Simulation summary

W₂Mo₂Si₇Ge (#107), pressure: 4.5 GPa / AM05 / volume: 13 Å³/atom
TaCoSi (#216) / DFT (r2SCAN) / volume: 15 Å³/atom